Compound, Symmetry, System, Functional, Remark, Result
"HBr-adsorbed InP(110) (surface density 0.7 HBr nm⁻², no preadsorbed species)", -, "reaction HBr(g) → HBr(surface, split or whole), 1.47 nm^2 surface supercell", r2SCAN+rVV10, this method missed its lab check on metals, "cumulative average reaction energy up to this coverage, starting from zero -1.74 eV"
Al3Sc (scandium trialuminide), -, "(332)-oriented surface, L12 structure, unreconstructed, vicinal to (111), second lowest-energy edge termination in PBEsol at midway chemical potentials, whose least coordinated atom is Sc with 7 neighbours, with 0.33 more Sc atoms per period than the crystal and its terraces would have", RPBE on rescaled PBEsol geometries, not checked against measurements, E_surf (chemical potentials midway between the pure elements' limits) 1.2 J/m^2
splitting of a free S3 molecule into neutral S2 and S fragments, -, parent molecule: trisulfur, PBE0-D3(BJ)//ωB97X-D3(BJ), not checked against measurements, BDE at 0 K 2.57 eV
Mo, Im-3m, "interstitial C at the ⟨100⟩ edge dislocation, Burgers vector ⟨100⟩, line along ⟨011⟩, glide plane (011), one defect per 8.9 Å of line", DFT-PBEsol, -, shortest bond length of C at the dislocation core 2.08 Å; net charge of C at the dislocation core from Löwdin population analysis -0.74 e; separation between the most favourable binding site and the centre of the dislocation core 3.2 Å; ΔV/V (Voronoi) of its most favorable site in the clean core 14.4 %
an isolated pair of neutral Al and Rb atoms, -, "lowest electronic state found, spin-unrestricted", scalar-relativistic r2SCAN, "spin-contaminated, so the true ground state's may differ", number of spin-up minus spin-down electrons with the atoms 0.7 Å apart 0.00; number of spin-up minus spin-down electrons with the atoms 0.8 Å apart 0.00
B4 zinc monoxide, -, "Cu_{i}, most stable configuration on the diffusion path", DFT-HSE06, a rival form or path lies close; not checked against measurements, "lowest of the three principal elastic dipole components, charge +1, Fermi level pinned to the VBM (positive = lattice dilation) 12.8 eV; elastic dipole P_mid (intermediate eigenvalue, positive for outward expansion of the crystal), charge +1, EF = VBM 13.6 eV; largest eigenvalue of the defect force-dipole tensor at charge +1, with the Fermi level at the valence band edge (positive when the defect expands the lattice) 17.5 eV"
Hf_Se in free-standing monolayer 1T-HfSe2, -, -, rev-vdW-DF2, depends on the cell's size; the same atoms are lower as another defect; not checked against measurements, formation energy when neutral (from hcp Hf and solid Se) 4.56 eV; neutral-state formation energy at the Hf-rich chemical potential limit 2.65 eV; neutral-state formation energy at the Se-rich chemical potential limit 8.39 eV
H-terminated Si(111), -, "reaction Si3H8(g) + H* → SiH3* + Si2H6(g) (exchange with a surface group; the molecule's Si atom gives one of its own H atoms to the leaving group, and takes the surface's) at a surface Si atom, periodic surface cell, 1.15 nm²", rev-vdW-DF2//r2SCAN+rVV10, not checked against measurements; a higher saddle may lie on the way, "forward reaction barrier from the adsorbed state 1.69 eV; transition state energy with respect to the isolated reactants 1.36 eV; activation energy of the reverse reaction starting from the adsorbed products 1.89 eV; energetic span of the reaction path, desorption included (largest rise from any state to a later one) 1.69 eV"
gas-phase reaction AlMe2(iBu) → AlHMe2 + Me2C=CH2, -, -, transition-state theory on PBE0-D3(BJ), not checked against measurements; the saddle lies below the separated products, "log10 of the first-order rate coefficient at the high-pressure limit, in s⁻¹, at 200 °C 0.9; log10 of the first-order rate coefficient at the high-pressure limit, in s⁻¹, at 300 °C 3.0; log10 of the first-order rate coefficient at the high-pressure limit, in s⁻¹, at 400 °C 4.5"
amorphous 4:1:1 indium-gallium-zinc oxide, -, "O atom (bonded to 3 In and 1 Zn; 3.00 Å from the defect) at an O vacancy (charge +2; the missing O was bonded to 3 In and 1 Ga; nearest metals Ga at 2.1 Å, In at 2.5 Å, In at 2.5 Å, In at 2.6 Å and Zn at 2.8 Å)", LAK on r2SCAN geometries, such values missed their lab check; a learned potential made the glass, C_Q(¹⁷O) 2.67 MHz
neutral Be atom interacting with a neutral K atom in vacuum, -, "vs. Ecm, classical scattering on the repulsive part of V(r), lowest state found", scalar-relativistic PBE0, not checked against measurements, cross section for momentum transfer at an energy of 100 eV 2.00 Å²; cross section for momentum transfer at an energy of 300 eV 0.918 Å²; cross section for momentum transfer at an energy of 1000 eV 0.348 Å²; cross section for momentum transfer at an energy of 3000 eV 0.123 Å²
beta-trisilicon tetranitride, No. 176, "C_{i}, charge -1, spin 1/2, about Cs symmetry, nucleus: Si with 5 N at 1.76 to 1.94 Å, 1.9 Å from the atom with the most spin", r2SCAN on HSE06 geometries, the isotropic part lacks core polarization, isotropic HFCC of ²⁹Si 24.3 MHz; ²⁹Si anisotropic hyperfine parameter b (with A∥ = a + 2b) 0.42 MHz
Ba-substituted perovskite SrTiO3 (3 Ba on Sr sites per 4 formula units), -, "lowest arrangement found, (111) film clamped to the lattice of SrRuO3, space group Pm, pseudocubic axes a ≤ b ≤ c", r2SCAN+rVV10, not checked against measurements; for one orientation of the dopants; omits the quantum motion that keeps real SrTiO3 non-polar; includes local shifts around the defects, polar displacement parallel to a averaged over titanium sites 0.073 Å; average polar shift of Ti in the b direction 0.076 Å; average c-axis polar displacement of titanium atoms 0.076 Å
amorphous 5:1:3 indium-gallium-zinc oxide, -, "Zn atom (bonded to 5 O; 3.77 Å from the defect) at an O vacancy holding one H (charge +1; as H on metal; the missing O was bonded to 3 In and 1 Zn; nearest metals Zn at 1.6 Å, In at 2.1 Å, In at 2.6 Å, Zn at 3.0 Å and In at 3.0 Å)", DFT-r2SCAN, "not checked against measurements; a learned potential made the glass; without the cell's charged background, about 0.2 eV higher per unit of positive charge; with the core hole its sign may differ", "ΔEB(Zn 1s, initial state) with respect to the pristine-film Zn average -0.44 eV; initial-state Zn 1s core-level binding energy shift relative to the same atom in the defect-free structure -0.13 eV"
"Mg,O-codoped wurtzite GaN with 2.08% of the cation sites occupied by Mg and 2.08% of the anion sites by O", -, "zero stress, single Ga47MgN47O SQS, lowest-energy unconstrained switching path found, 48 f.u. reversed", DFT-r2SCAN, not checked against measurements, polarisation switching barrier 111.2 meV per formula unit
aqueous cleavage of the Si-Si bond of Si(OSiH3)(SiH3)2-SiH3 (a cluster model of silicon under its native oxide) by water, -, "3 additional explicit water molecules, pure water, associative mechanism", ωB97M-V/SMD//B3LYP-D4, "this method missed its lab check; in ωB97M-V/SMD it lies below a neighboring minimum, so is no barrier from that side", "ΔG(TS3, 3 H transfers) vs. separated reactants at 25 °C 100.0 kJ mol⁻¹"